the ZnTiO₃(0001) [R3̄]/BN(111)B [F4̄3m] interface was studied in r2SCAN+rVV10, where its work of interfacial separation equals 2.26 J m⁻², its shortest film–substrate distance equals 1.36 Å and its interface dipole (ID) equals -1.78 eV. Within r2SCAN+rVV10, the Sr₂Nb₅O₉(001) [P4/mmm]/In₄Se₃(010) [Pnnm] interface (remark: this method failed a lab check: work of separation) is found to have a work of interfacial separation of 0.61 J m⁻². the crystalline TaN–a-ZrO₂ interface, interfacial oxygen 4.5 nm⁻² was studied in r2SCAN (remark: a learned potential made the glass; this method failed its lab check), where its effective work function (EWF) equals 4.742 eV. Within r2SCAN, c-BN(110) contacted by Ti₂AlN is found to have an interfacial energy of 0.84 J m⁻². the YF₃(001)/TiN(001) interface was studied in r2SCAN+rVV10, where its interlayer distance at the interface equals 2.03 Å. Fm-3m CeO2(110) on F-43m InSb(110) was studied in r2SCAN+rVV10, where its work of interfacial separation equals 0.50 J m⁻², its shortest film–substrate distance equals 2.15 Å and its interface dipole (ID) equals -1.50 eV. Fm-3m Co2MnAl(100) on I4/mmm Ba2ZrO4(001) was studied in r2SCAN+rVV10 (remark: this method failed a lab check: work of separation), where its work of interfacial separation equals 1.53 J m⁻². Sn-doped NiGe(010)/Ge(001) interface (Sn on Ge site) (1.55×10¹⁴ per cm²) was studied in r2SCAN (remark: an idealized interface; this method failed its lab check), where its dopant energy on the Ge sublattice deep inside NiGe, relative to the primary interface site equals 0.38 eV. Within r2SCAN+rVV10 with HSE06 band edges, MgB₇(011) [Imma] covered by Si₃N₄(112̄0) [P6₃/m] is found to have a valence band offset of Si₃N₄ with respect to MgB₇ of -2.26 eV and a conduction band offset of Si₃N₄ with respect to MgB₇ of 1.38 eV. the LuIr₂(100) [Fd3̄m]/K₃OI(100) [Pm3̄m] interface was studied in r2SCAN+rVV10 (remark: this method failed a lab check: work of separation), where its work of interfacial separation equals 2.33 J m⁻². Within r2SCAN+rVV10, I-42d MgGeAs2(101) on I-42d CuInSe2(101), fit 2 (remark: this method missed its lab check) is found to have a valence band offset of MgGeAs₂ with respect to CuInSe₂ of 0.13 eV and a conduction band offset of MgGeAs₂ with respect to CuInSe₂ of 1.33 eV. Within r2SCAN+rVV10 with HSE06 band edges, the ScB₂(0001) [P6/mmm]/CdSe(101̄0) [P6₃mc] interface (remark: this method failed a lab check: a barrier's change between two metals on one substrate) is found to have a Schottky barrier height for electrons of -0.37 eV and a Schottky barrier height for holes of 1.83 eV. P4/mmm TiAlN2(001) [rock salt (100)] on P42/mnm SnO2(110) was studied in r2SCAN+rVV10, where its shortest film–substrate distance equals 1.88 Å and its interface dipole (ID) equals -3.87 eV. 1L GeSe contacted by Al(100) was studied in r2SCAN+rVV10, where its unrelaxed interfacial cleavage energy equals 0.688 J m⁻², its equilibrium interlayer distance deq equals 2.80 Å, its work function Φ of the contact equals 4.412 eV and its vacuum level change (sheet-covered minus bare surface) equals -0.090 eV. the InSe(0001) [P6₃/mmc]/AlInP₂(100) [P4̄m2] [zincblende (110)] interface was studied in r2SCAN+rVV10, where its work of interfacial separation equals 0.21 J m⁻², its shortest film–substrate distance equals 3.38 Å and its interface dipole (ID) equals -0.06 eV. the BN(0001) [P6₃/mmc]/1L HfSe₂ interface was studied in r2SCAN+rVV10 (remark: this method missed its lab check), where its out-of-plane high-frequency dielectric constant of the film equals 2.73.